α-quartz silica [P3221], Cu at an interstitial site (Cu_i), N↑ − N↓ equivalent to 1 μB at q = +2 and 0 μB at q = +1, higher-lying local minimum at q = +1 by DFT (r2SCAN) (remark: from an extrapolated curve; such barriers missed their lab check, and real ones can be far lower) => classical capture barrier from the configuration-coordinate curves (hole capture at charge +1) 0.06 eV, Marcus capture barrier (hole capture at charge +1) 0.06 eV
isolated neutral Rb–Tl diatomic system, lowest-energy state found, with respect to the isolated atoms by scalar-relativistic PBE0 (remark: not checked against measurements; lacks spin-orbit coupling, which matters here) => interaction energy (1.1 Å apart) 174.9 eV, interaction energy (1.2 Å apart) 116.6 eV, interaction energy (1.3 Å apart) 79.22 eV, interaction energy (1.4 Å apart) 54.65 eV, interaction energy (1.5 Å apart) 38.15 eV, interaction energy (1.6 Å apart) 26.89 eV
transition state of the gas-phase reaction CoCp(CO)2 + SiCl(OSiH3)3 → CoCl(CO)2 + Si(OSiH3)3(cyclo[CHCHCHCHCH]), triplet path; second reactant: a molecular model of a chloride; surface modeled: silica by ωB97X-D3(BJ) => magnitude of the imaginary frequency 88 cm-1, Co-Si distance (additional bond between the two reactants) 2.46 Å, Co-Si Mayer bond order (additional bond between the two reactants) 0.37, total Hirshfeld charge on the first reactant's atoms 0.36 e, net spin population on the first reactant's atoms 2.00
neutral Si–N hydrolysis of Si(NHSiH3)2F-NHSiH3 (Si3N4 cluster model) in water, neat H₂O, associative path, 3 added explicit H₂O by LC-ωPBE-D3(BJ)/SMD//B3LYP-D4 (remark: this method missed its lab check) => Gibbs energy of the product complex relative to the separated reactants (25 °C) -21.1 kJ/mol
single Pb atom on free-standing graphene with a C monovacancy whose 3 edge atoms are substituted by N by rev-vdW-DF2 on r²SCAN+rVV10 geometries (remark: the same calculation in r2SCAN+rVV10 missed its lab check) => binding energy (at its deepest site, against the free atom, positive if bound) 3.85 eV, energy relative to the free atom (at the transition state for passing through) 2.17 eV, energy relative to an adatom on the pristine sheet (at its deepest site) -3.38 eV, energy relative to an adatom on the pristine sheet (at the transition state for passing through) 2.64 eV
non-crystalline InGaZnO4, H atom (neighbours Zn at 1.72 Å (which has 4 O), In at 2.13 Å (6 O); nearest O at 2.17 and 2.52 Å) with the most spin in its sphere at interstitial H (charge 0; as H on metal; nearest metals Zn at 1.7 Å, In at 2.1 Å, In at 2.7 Å, In at 3.1 Å and Ga at 3.3 Å) by LAK on r²SCAN geometries (remark: a learned potential made the glass; the structure isn't a minimum in HSE06; this form is never the stable one in HSE06) => isotropic ¹H hyperfine coupling 751 MHz, principal ¹H hyperfine value (smallest in size) 750 MHz, principal ¹H hyperfine value (middle in size) 750 MHz, principal ¹H hyperfine value (largest in size) 754 MHz
monoclinic hafnium oxide [P21/c], Re replacing Hf (Re_Hf), overall spin moment 2 μB when the defect charge is +1, 3 μB when it is 0 by hybrid DFT (HSE06) (remark: a lower electronic state was found; the host also self-traps holes; such energies were too low in their lab check) => vertical emission energy if radiative (hole capture at charge 0) 1.52 eV, vertical photoionization energy (hole release from charge +1) 4.64 eV
SiO2 on Si0.75Ge0.25(110) strained to Si, Si atom (bonded to 1 O at 1.66 Å and 3 Si at 2.33 to 2.37 Å; 0.7 Å into the Si0.75Ge0.25 from the interface) in a stack by HSE06 ΔSCF (remark: atoms' shifts narrowly missed their lab check; one small model of the interface; the frozen core made Si's shifts 12% too large in test molecules) => core-level Si 2p binding-energy shift (relative to the mean line inside the Si0.75Ge0.25) 0.77 eV
cobalt disilicide, [11-2]-oriented open step edge on the (111) face, fluorite structure, unreconstructed, terrace ending in a whole Si-Co-Si layer, one layer high, from the vicinal (153) surface with terraces 5.6 Å wide, third lowest-energy edge termination in PBEsol at midway chemical potentials, whose least coordinated atom is Co with 4 neighbours, with 1 fewer Si atom per period than the crystal and its terraces would have, mean over the Si atoms with 7 neighbours within 2.76 Å by DFT (PBEsol) => outward displacement from the bulk site (normal to the vicinal surface) -0.05 Å, mean change in its bond lengths from the bulk -1.0 %
one Co atom dissolved in the fluorosilicate dielectric (SiOF) with 7% F, charge state q = -1, electron chemical potential at midgap, average over the cells' most stable sites by DFT (r2SCAN) (remark: not checked against measurements; the glass is a bond-switching model) => solution energy (against bulk Co) 5.06 eV, solution energy (against a free Co atom) 0.43 eV
amorphous Al2O3 with an amorphous HfO2 overlayer, O atom (bonded to 1 Al at 1.75 Å and 2 Hf at 2.08 to 2.13 Å; 2.1 Å from the defect's centre; 0.6 Å into the amorphous Al2O3 from the interface) at an O vacancy (charge +2; 1.9 Å into the amorphous Al2O3 from the interface) in a stack by PBEsol ΔSCF on HSE06 geometries (remark: atoms' shifts narrowly missed their lab check; one small model of the interface; includes a wider rearrangement of the stack; the band offset between the layers probably has the wrong sign) => core-level O 1s binding-energy shift (relative to the mean line inside the amorphous HfO2 without the defect) 0.69 eV, initial-state part of the O 1s shift (relative to the mean line inside the amorphous HfO2 without the defect) 0.23 eV, final-state (screening) part of the O 1s shift (relative to the mean line inside the amorphous HfO2 without the defect) 0.46 eV
the gas-phase reaction Zr(NMe2)3(NSi2H6) → Zr(NMe2)3 + NSi2H6, NSi2H6: disilylamido by ωB97M(2)//PBE0-D3(BJ) (remark: not checked against measurements) => bond dissociation enthalpy at 298 K 476.4 kJ/mol
heavily doped InP (F-43m) with 1.56% substitution of P by Te ([Te] = 3.1×10²⁰ cm⁻³), periodically arranged neutral impurities, cell dimensions from r2SCAN+rVV10 for the undoped crystal, no spin-orbit interaction by TASK on r²SCAN geometries (remark: not checked against measurements; the sampled k-points may miss some valleys) => Fermi level above the conduction band edge (undoped host with as many electrons in jellium) 0.643 eV
a-Al2O3 with OH coverage of 7.2 nm⁻², Cl atom (bonded to Nb; one of 5 alike) of intact adsorbed NbCl5, adsorbate coverage of 0.90 per nm² by r²SCAN+rVV10 (remark: one small patch, and a learned potential made the glass; the surface is metastable, as it has a lower form) => bond length Cl-Nb 2.33 Å, height above the adsorbate-free surface's top heavy atom 2.3 Å
shorted Al0.67Sc0.33N thin-film capacitor (wurtzite structure, (0001) orientation) with WN(0001) electrodes terminated by nitrogen, 8 cation planes thick, ordered alloy with zigzag chains of the rarer cation, NiAs-type WN strained to fit the film, abrupt single-domain model, at the interface that the polarization points away from by r²SCAN+rVV10 (remark: not checked against measurements; an electrode reconstructed) => distance from the film's outermost cations to the electrode's first plane 2.21 Å, buckling of the electrode's first plane 0.15 Å, Bader charge of the nearer half of the electrode -1.97 e/nm², mean Bader charge of the film's outermost N -1.58 e, greatest height of the film's N beyond its outermost cations 0.75 Å
second intermediate in the aqueous cleavage of the Sn-O bond of Sn(OH)3-OGa(OH)2(H2O) (a cluster model of an oxide of In, Ga, Zn or Sn, such as IGZO or ITO) by H2O2 (keeping its O-O bond), 3 further explicit waters, etchant at 1 mol/L, a path on which the metal first binds the new group; at this point: with the bond whole and a new group other than water on the metal by ωB97M-V/SMD//B3LYP-D4 => Sn-O Wiberg bond order (bond to the leaving group) 0.41, intrinsic atomic orbital charge on the central Sn 1.96 e, intrinsic atomic orbital charge on the leaving O -0.84 e
amorphous 2:2:1 indium-gallium-zinc oxide, O atom (bonded to 2 In and 1 Ga at 1.85 to 2.26 Å), undefected host, quenched structure no. 4 by r²SCAN with semicore states (remark: such values missed their lab check; a learned potential made the glass) => quadrupole coupling C_Q of ¹⁷O 4.99 MHz
gaseous Re(O)Me, name: methyloxorhenium by ωB97M-V//ωB97X-D3(BJ) (remark: a ground state's spin is unsure) => Re 5d share of the extra electron's orbital in the relaxed anion 59 %, O 2p share of the extra electron's orbital in the relaxed anion 27 %, share of the extra electron's orbital in the relaxed anion that lies outside the free atoms' occupied shells 11 %, root-mean-square radius of the extra electron's orbital in the relaxed anion 1.6 Å
(013) twin boundary in MnP-type NiSi by RPBE (remark: not checked against measurements) => grain boundary energy 0.392 J/m²
gas-phase reaction WBr4 → WBr3 + Br by ωB97M-V//PBE0-D3(BJ) (remark: not checked against measurements) => reaction enthalpy at 298 K 295.6 kJ/mol
an isolated pair of neutral H and F atoms, lowest electronic state found, relative to the separate atoms by scalar-relativistic ωB97M-V (remark: not checked against measurements) => interaction energy (0.05 Å apart) 1930.3 eV, interaction energy (0.07 Å apart) 1246.1 eV, interaction energy (0.1 Å apart) 759.7 eV, interaction energy (0.125 Å apart) 544.6 eV, interaction energy (0.15 Å apart) 406.5 eV, interaction energy (0.2 Å apart) 241.8 eV
heterogeneous reaction RhH(CO)4(gas) + 2 H2O2(gas) → Rh(solid) + 4 CO2(gas) + 5/2 H2(gas) by rev-vdW-DF2 (remark: this method missed its lab check, putting depositions too far uphill) => electronic reaction energy -7.67 eV, reaction free energy with each gas at 1 bar (200 °C) -9.61 eV, reaction free energy with each gas at 1 bar (300 °C) -9.94 eV, reaction free energy with each gas at 1 bar (400 °C) -10.27 eV
GaN(10-10), with one F on each top Ga and one H on each top N, etch step *NH + HF(g) → F (on 1 Ga) + *NH-H (HF splitting its H-F bond), 0.99 nm² cell by rev-vdW-DF2//r²SCAN+rVV10 (remark: not checked against measurements) => activation barrier (from the adsorbed state) 1.71 eV, transition-state energy (relative to the separated reactants) 1.20 eV, reverse barrier 0.31 eV
BF2* dissociation to BF* + F* at the (0001) surface of ruthenium by optB88-vdW//rev-vdW-DF2 (remark: not checked against measurements) => reaction energy (each species adsorbed separately) 0.19 eV